First-principles data

Zr<sub>2</sub>GeTe (R3m, rhombohedral) by r2SCAN+rVV10 → elongation of the equilibrium shape 1, flatness of the equilibrium shape 1.13, share of the equilibrium shape on its main form of face 64 %, mean surface energy of the equilibrium shape 1.23 J/m², formation energy of a 5 nm particle -0.754 eV per atom, sphericity of the equilibrium shape 0.88
Nb<sub>2</sub>VC<sub>2</sub> (C2/m, monoclinic) by PBEsol → energy of formation -0.58 eV per atom
hafnium carbodiimide (Pbcn, orthorhombic), Cr<sub>Hf</sub> by the study of a defect (r2SCAN, against HSE06's band edges) → defect's formation energy in mid-gap, under the growth that favours it 1.37 eV
α-ZrNI (Pmmn) by r2SCAN+D4 → bulk modulus 37 GPa
clinopyroxene CaZnGe<sub>2</sub>O<sub>6</sub>(010) (C2/c, monoclinic) by r2SCAN → surface energy 0.84 J/m²
δ′-niobium mononitride (P6<sub>3</sub>/mmc, hexagonal), F at infinite dilution by r2SCAN → heat of solution of F on N's site -0.54 eV, heat of solution of F on N's site at saturation 3.48 eV, change of volume by one atom of F on N's site 4.3 Å³
MnVO<sub>4</sub> (C2/c, monoclinic) by r2SCAN → density 3.90 g/cm³, energy above competing phases 8 meV/atom, cohesive energy 5.55 eV/atom
Sr<sub>2</sub>ScNbO<sub>6</sub>(001) (P2<sub>1</sub>/c, monoclinic) by HSE06, as a correction to r2SCAN (remark: from the mean of two faces 1.9 eV apart; about 1.5 eV more on a face of like energy) → electron affinity by HSE06 1.27 eV, ionisation energy by HSE06 at the most stable face 5.90 eV
TiWRe (I4mm) by r2SCAN+rVV10 → volume 15.3 Å³ per atom
LaNi<sub>4</sub>Sb<sub>3</sub>O<sub>12</sub> (P1, triclinic) by r2SCAN → net moment 0.00 μB per atom
Cu4Ag (I4/m) by r2SCAN → volume 12.7 Å³ per atom
Li2HfN2 (P-3m1) by r2SCAN → density 7.41 g/cm³, energy above competing phases -111 meV/atom, cohesive energy 5.18 eV/atom